Calculated properties

Compound; Space group; System; Functional; Remark; Result
Al₃Ru₂; #139; suspended 0.63 nm diameter [100]-oriented nanowire, 7-atom Al₄Ru₃ repeat unit, axial transport at 300 K; PBEsol + non-self-consistent spin-orbit coupling on rescaled r²SCAN geometries; "not checked against measurements; its moments gain little, and may vanish with more k-points; run without spin, though it may be magnetic"; "ballistic conductance Gb with EF shifted by -0.2 eV 5.83 G₀; ballistic conductance Gb with EF shifted by -0.1 eV 5.42 G₀; ballistic conductance Gb with EF shifted by +0.1 eV 2.99 G₀; ballistic conductance Gb with EF shifted by +0.2 eV 3.00 G₀"
W₂N (ditungsten nitride); #141; suspended 0.78 nm diameter [110]-oriented nanowire, 24-atom W₁₆N₈ repeat unit, axial transport at 300 K; PBEsol on rescaled r²SCAN geometries; "not checked against measurements; partly reconstructed from the ideal cut; functionals differ widely on its moments; its moments gain little, and may vanish with more k-points"; "ballistic Landauer conductance 1.88 G₀; ballistic conductance normalised to cross-sectional area 0.307 ×10¹⁵ S/m²; (G_bal/A)/(G_bal/A)_bulk 0.339; σ/σ_bulk in the constant relaxation time approximation with τ = τ_bulk 0.109"
Nb (columbium); #229; suspended 2.05 nm diameter [100]-oriented nanowire, 60 atoms per unit cell, T = 300 K, transport along the wire axis; PBEsol on rescaled r²SCAN geometries; "not checked against measurements; the k-mesh may miscount a channel"; "ballistic conductance Gb with EF shifted by -0.2 eV 60.3 G₀; ballistic conductance Gb with EF shifted by -0.1 eV 56.0 G₀; ballistic conductance Gb with EF shifted by +0.1 eV 48.9 G₀; ballistic conductance Gb with EF shifted by +0.2 eV 49.5 G₀"
Ti (titanium); #194; suspended 0.61 nm diameter [21̄1̄0]-oriented nanowire, 5 atoms per unit cell, T = 300 K, transport along the wire axis; PBEsol on rescaled r²SCAN geometries; "not checked against measurements; partly reconstructed from the ideal cut"; "ballistic Landauer conductance 3.26 G₀; ballistic conductance normalised to cross-sectional area 0.876 ×10¹⁵ S/m²; (G_bal/A)/(G_bal/A)_bulk 1.34; σ/σ_bulk in the constant relaxation time approximation with τ = τ_bulk 1.09; percentage of ballistic conductance carried by majority-spin electrons 57 %"
Pt₂Si (diplatinum silicide); #139; suspended 0.63 nm diameter [100]-oriented nanowire, 8-atom Pt₅Si₃ repeat unit, axial transport at 300 K; PBEsol + non-self-consistent spin-orbit coupling on rescaled r²SCAN geometries; "not checked against measurements; partly reconstructed from the ideal cut; very sensitive to the Fermi level"; "ballistic conductance Gb with EF shifted by -0.2 eV 2.41 G₀; ballistic conductance Gb with EF shifted by -0.1 eV 2.01 G₀; ballistic conductance Gb with EF shifted by +0.1 eV 1.76 G₀; ballistic conductance Gb with EF shifted by +0.2 eV 2.02 G₀"
Al₃Ni₂; #164; suspended 0.59 nm diameter [0001]-oriented nanowire, 10-atom Al₆Ni₄ repeat unit, axial transport at 300 K; RPBE on rescaled r²SCAN geometries; not checked against measurements; "ballistic conductance Gb with EF shifted by -0.2 eV 3.50 G₀; ballistic conductance Gb with EF shifted by -0.1 eV 2.91 G₀; ballistic conductance Gb with EF shifted by +0.1 eV 0.846 G₀; ballistic conductance Gb with EF shifted by +0.2 eV 1.51 G₀"
Ta₂N (tantalum heminitride); #164; suspended 0.81 nm diameter [21̄1̄0]-oriented nanowire, 12-atom Ta₈N₄ repeat unit, axial transport at 300 K; PBEsol on rescaled r²SCAN geometries; not checked against measurements; "ballistic Landauer conductance 3.13 G₀; ballistic conductance normalised to cross-sectional area 0.469 ×10¹⁵ S/m²; (G_bal/A)/(G_bal/A)_bulk 0.678; σ/σ_bulk in the constant relaxation time approximation with τ = τ_bulk 0.248; percentage of ballistic conductance carried by majority-spin electrons 46 %"
Al₃Sc (scandium trialuminide); #221; suspended 2.03 nm diameter [110]-oriented nanowire, 110-atom Al₈₂Sc₂₈ repeat unit, axial transport at 300 K; r2SCAN; "not checked against measurements; a slightly lower magnetic state may exist"; "ballistic Landauer conductance 12.5 G₀; ballistic conductance normalised to cross-sectional area 0.298 ×10¹⁵ S/m²; (G_bal/A)/(G_bal/A)_bulk 0.522; σ/σ_bulk in the constant relaxation time approximation with τ = τ_bulk 0.176"
TaN; Fm-3m; free-standing 0.43 nm diameter [100] nanowire, 6 atoms per repeat, as Ta3N3, 300 K, current along the wire; PBEsol on rescaled r²SCAN geometries; not checked against measurements; "ballistic Landauer conductance 2.45 G₀; ballistic conductance normalised to cross-sectional area 1.32 ×10¹⁵ S/m²; (G_bal/A)/(G_bal/A)_bulk 0.881; σ/σ_bulk in the constant relaxation time approximation with τ = τ_bulk 0.476"
Au; Fm-3m; free-standing 2.05 nm diameter [110] nanowire, 55 atoms per repeat, 300 K, current along the wire; RPBE on rescaled r²SCAN geometries; not checked against measurements; "ballistic conductance Gb with EF shifted by -0.2 eV 37.4 G₀; ballistic conductance Gb with EF shifted by -0.1 eV 37.0 G₀; ballistic conductance Gb with EF shifted by +0.1 eV 37.5 G₀; ballistic conductance Gb with EF shifted by +0.2 eV 38.4 G₀"
HfSi₂ (hafnium disilicide); #63; suspended 0.58 nm diameter [100]-oriented nanowire, 6-atom Hf₂Si₄ repeat unit, axial transport at 300 K; PBEsol on rescaled r²SCAN geometries; not checked against measurements; "ballistic conductance Gb with EF shifted by -0.2 eV 4.69 G₀; ballistic conductance Gb with EF shifted by -0.1 eV 3.85 G₀; ballistic conductance Gb with EF shifted by +0.1 eV 2.82 G₀; ballistic conductance Gb with EF shifted by +0.2 eV 2.17 G₀"
PtAl₂ (platinum dialuminide); #225; suspended 0.46 nm diameter [110]-oriented nanowire, 4-atom Al₃Pt repeat unit, axial transport at 300 K; RPBE on rescaled r²SCAN geometries; not checked against measurements; "ballistic conductance Gb with EF shifted by -0.2 eV 1.95 G₀; ballistic conductance Gb with EF shifted by -0.1 eV 3.37 G₀; ballistic conductance Gb with EF shifted by +0.1 eV 3.87 G₀; ballistic conductance Gb with EF shifted by +0.2 eV 2.19 G₀"
TaC (tantalum(IV) carbide); #225; suspended 0.43 nm diameter [111]-oriented nanowire, 10-atom Ta₅C₅ repeat unit, axial transport at 300 K; PBEsol + non-self-consistent spin-orbit coupling on rescaled r²SCAN geometries; "not checked against measurements; partly reconstructed from the ideal cut; very sensitive to the Fermi level; run without spin, though it may be magnetic"; "ballistic Landauer conductance 1.09 G₀; ballistic conductance normalised to cross-sectional area 0.591 ×10¹⁵ S/m²; (G_bal/A)/(G_bal/A)_bulk 0.517; σ/σ_bulk in the constant relaxation time approximation with τ = τ_bulk 0.340"
Al3Hf; I4/mmm; free-standing 0.56 nm diameter [110] nanowire, D022 structure, 8 atoms per repeat, as Al6Hf2, 300 K, current along the wire; PBEsol + non-self-consistent spin-orbit coupling on rescaled r²SCAN geometries; "not checked against measurements; partly reconstructed from the ideal cut; functionals differ widely on its moments"; "ballistic Landauer conductance 3.03 G₀; ballistic conductance normalised to cross-sectional area 0.960 ×10¹⁵ S/m²; (G_bal/A)/(G_bal/A)_bulk 2.10; σ/σ_bulk in the constant relaxation time approximation with τ = τ_bulk 1.81"
Co (cobalt metal); #194; suspended 1.52 nm diameter [21̄1̄0]-oriented nanowire, 43 atoms per unit cell, T = 300 K, transport along the wire axis; r²SCAN on rescaled PBEsol geometries; "not checked against measurements; a lower magnetic state may have been missed"; "ballistic Landauer conductance 27.2 G₀; ballistic conductance normalised to cross-sectional area 1.14 ×10¹⁵ S/m²; (G_bal/A)/(G_bal/A)_bulk 1.08; σ/σ_bulk in the constant relaxation time approximation with τ = τ_bulk 1.09; percentage of ballistic conductance carried by majority-spin electrons 53 %"
Al3Ir; P63/mmc; free-standing 0.45 nm diameter [0001] nanowire, 8 atoms per repeat, as Al6Ir2, 300 K, current along the wire; PBEsol + non-self-consistent spin-orbit coupling on rescaled r²SCAN geometries; "not checked against measurements; partly reconstructed from the ideal cut; run without spin, though it may be magnetic"; "ballistic conductance Gb with EF shifted by -0.2 eV 1.98 G₀; ballistic conductance Gb with EF shifted by -0.1 eV 2.02 G₀; ballistic conductance Gb with EF shifted by +0.1 eV 1.36 G₀; ballistic conductance Gb with EF shifted by +0.2 eV 2.31 G₀"
TiSi (titanium monosilicide); #62; suspended 1.06 nm diameter [001]-oriented nanowire, 30-atom Ti₁₅Si₁₅ repeat unit, axial transport at 300 K; r2SCAN; "not checked against measurements; magnetic here, unlike the bulk, perhaps spuriously; another spin state competes"; "ballistic conductance Gb with EF shifted by -0.2 eV 3.14 G₀; ballistic conductance Gb with EF shifted by -0.1 eV 3.04 G₀; ballistic conductance Gb with EF shifted by +0.1 eV 2.67 G₀; ballistic conductance Gb with EF shifted by +0.2 eV 2.98 G₀"
Pd₂Si (dipalladium silicide); #189; suspended 0.87 nm diameter [21̄1̄0]-oriented nanowire, 27-atom Pd₁₈Si₉ repeat unit, axial transport at 300 K; r2SCAN; "not checked against measurements; partly reconstructed from the ideal cut; very sensitive to the Fermi level"; "ballistic Landauer conductance 3.15 G₀; ballistic conductance normalised to cross-sectional area 0.413 ×10¹⁵ S/m²; (G_bal/A)/(G_bal/A)_bulk 1.16; σ/σ_bulk in the constant relaxation time approximation with τ = τ_bulk 0.975"
AuAl₂ (gold dialuminide); #225; suspended 0.83 nm diameter [100]-oriented nanowire, 18-atom Al₁₂Au₆ repeat unit, axial transport at 300 K; RPBE on rescaled r²SCAN geometries; not checked against measurements; "ballistic conductance Gb with EF shifted by -0.2 eV 3.54 G₀; ballistic conductance Gb with EF shifted by -0.1 eV 3.80 G₀; ballistic conductance Gb with EF shifted by +0.1 eV 4.98 G₀; ballistic conductance Gb with EF shifted by +0.2 eV 5.60 G₀"
AlSc; #221; suspended 0.47 nm diameter [100]-oriented nanowire, 3-atom Al₂Sc repeat unit, axial transport at 300 K; PBEsol on rescaled r²SCAN geometries; "not checked against measurements; the relaxation wasn't fully converged"; "ballistic Landauer conductance 2.63 G₀; ballistic conductance normalised to cross-sectional area 1.21 ×10¹⁵ S/m²; (G_bal/A)/(G_bal/A)_bulk 3.26; σ/σ_bulk in the constant relaxation time approximation with τ = τ_bulk 3.36; percentage of ballistic conductance carried by majority-spin electrons 62 %"
Ta₂Si (ditantalum silicide); #140; suspended 0.83 nm diameter [100]-oriented nanowire, 21-atom Ta₁₄Si₇ repeat unit, axial transport at 300 K; r2SCAN; "not checked against measurements; magnetic here, unlike the bulk, perhaps spuriously; functionals differ widely on its moments; another spin state competes; another spin state is nearly tied, and may conduct very differently"; "ballistic Landauer conductance 1.97 G₀; ballistic conductance normalised to cross-sectional area 0.280 ×10¹⁵ S/m²; (G_bal/A)/(G_bal/A)_bulk 0.680; σ/σ_bulk in the constant relaxation time approximation with τ = τ_bulk 0.517; proportion of the ballistic conductance G_bal in the spin channel with the higher transmission 50 %"
Mo₃Si (trimolybdenum silicide); #223; suspended 0.64 nm diameter [110]-oriented nanowire, 15-atom Mo₁₁Si₄ repeat unit, axial transport at 300 K; PBEsol on rescaled r²SCAN geometries; "not checked against measurements; functionals differ widely on its moments; its moments gain little, and may vanish with more k-points"; "ballistic Landauer conductance 2.04 G₀; ballistic conductance normalised to cross-sectional area 0.504 ×10¹⁵ S/m²; (G_bal/A)/(G_bal/A)_bulk 0.654; σ/σ_bulk in the constant relaxation time approximation with τ = τ_bulk 0.172"
AlMo₃; #223; suspended 0.74 nm diameter [111]-oriented nanowire, 24-atom Al₆Mo₁₈ repeat unit, axial transport at 300 K; PBEsol on rescaled r²SCAN geometries; "not checked against measurements; functionals differ widely on its moments"; "ballistic conductance Gb with EF shifted by -0.2 eV 3.84 G₀; ballistic conductance Gb with EF shifted by -0.1 eV 3.90 G₀; ballistic conductance Gb with EF shifted by +0.1 eV 4.91 G₀; ballistic conductance Gb with EF shifted by +0.2 eV 3.31 G₀"
Rh (elemental rhodium); #225; suspended 0.98 nm diameter [100]-oriented nanowire, 21 atoms per unit cell, T = 300 K, transport along the wire axis; PBEsol on rescaled r²SCAN geometries; "not checked against measurements; functionals differ widely on its moments"; "ballistic conductance Gb with EF shifted by -0.2 eV 11.6 G₀; ballistic conductance Gb with EF shifted by +0.2 eV 12.4 G₀"
OsSi (osmium monosilicide); #221; suspended 0.57 nm diameter [100]-oriented nanowire, 6-atom Os₃Si₃ repeat unit, axial transport at 300 K; r2SCAN; "not checked against measurements; magnetic here, unlike the bulk, perhaps spuriously; functionals differ widely on its moments; its moments gain little, and may vanish with more k-points"; "ballistic Landauer conductance 3.09 G₀; ballistic conductance normalised to cross-sectional area 0.922 ×10¹⁵ S/m²; (G_bal/A)/(G_bal/A)_bulk 2.13; σ/σ_bulk in the constant relaxation time approximation with τ = τ_bulk 1.02; percentage of ballistic conductance carried by majority-spin electrons 53 %"
Al3Zr; I4/mmm; free-standing 0.47 nm diameter [100] nanowire, D023 structure, 4 atoms per repeat, as Al3Zr, 300 K, current along the wire; PBEsol + non-self-consistent spin-orbit coupling on rescaled r²SCAN geometries; "not checked against measurements; functionals differ widely on its moments"; "ballistic Landauer conductance 2.97 G₀; ballistic conductance normalised to cross-sectional area 1.34 ×10¹⁵ S/m²; (G_bal/A)/(G_bal/A)_bulk 3.05; σ/σ_bulk in the constant relaxation time approximation with τ = τ_bulk 2.08"
Al₃Cu₂; #164; suspended 0.86 nm diameter [0001]-oriented nanowire, 20-atom Al₁₂Cu₈ repeat unit, axial transport at 300 K; PBEsol on rescaled r²SCAN geometries; "not checked against measurements; very sensitive to the Fermi level"; "ballistic Landauer conductance 2.91 G₀; ballistic conductance normalised to cross-sectional area 0.388 ×10¹⁵ S/m²; (G_bal/A)/(G_bal/A)_bulk 0.678; σ/σ_bulk in the constant relaxation time approximation with τ = τ_bulk 0.411"
Re (rhenium); #194; suspended 1.25 nm diameter [21̄1̄0]-oriented nanowire, 23 atoms per unit cell, T = 300 K, transport along the wire axis; RPBE on rescaled r²SCAN geometries; not checked against measurements; "ballistic conductance Gb with EF shifted by -0.2 eV 17.1 G₀; ballistic conductance Gb with EF shifted by -0.1 eV 16.0 G₀; ballistic conductance Gb with EF shifted by +0.1 eV 18.2 G₀; ballistic conductance Gb with EF shifted by +0.2 eV 17.3 G₀"
Al₃Os₂; #139; suspended 1.34 nm diameter [100]-oriented nanowire, 32-atom Al₁₉Os₁₃ repeat unit, axial transport at 300 K; r2SCAN; "not checked against measurements; magnetic here, unlike the bulk, perhaps spuriously; functionals differ widely on its moments; its moments gain little, and may vanish with more k-points"; "ballistic conductance Gb with EF shifted by -0.2 eV 11.2 G₀; ballistic conductance Gb with EF shifted by -0.1 eV 11.5 G₀; ballistic conductance Gb with EF shifted by +0.1 eV 10.8 G₀; ballistic conductance Gb with EF shifted by +0.2 eV 11.3 G₀"